Simulation summary

With r²SCAN, we obtain for Mn2Ga6P (space group Pmm2) a volume of 16.9 Å^3/atom.

With r2SCAN+rVV10, we obtain for orthorhombic Ag4Se (space group Cmcm) a volume of 17.9 Å^3/atom.

Calculations on monoclinic LaRuSiO5 (space group P2_1/c) with r²SCAN yield a calculated direct gap Eg^dir of 0.67 eV.

With derived from r2SCAN and from the RPA on formation and cohesion (on r2SCAN's orbitals), we obtain for TiCr2 (space group Fd-3m) a RPA formation energy minus that of the density functional of -0.18 eV atom⁻¹.

Calculations on monoclinic GaGeF7 (space group C2) (NM calculation) with r2SCAN+U+rVV10 yield a mass density of 4.64 g/cm^3.

With the relaxation of a second structure type (r2SCAN), we obtain for wurtzite LiCl a DFT energy gap change upon transition to the B1 (rock-salt) phase of 0.61 eV and a ΔV/V0 (original phase → B1) of -18.3 %.

Calculations on orthorhombic MgMnGeTe3 (space group Pmn2_1) with r2SCAN+rVV10 yield a shear modulus of 18 GPa and an elastic modulus (E) of 44 GPa.

With PBEsol+DMFT at 600 K with a fixed double counting, we obtain for trigonal TiVMn3Sn (space group P3m1) (double counting: fixed, bands: pbesol, kelvin: 600) a relative DMFT spectral weight of the magnetic ions at the poorer gap edge (taken as 0 for no gap or a gap set by a wide band) of 0.00 %.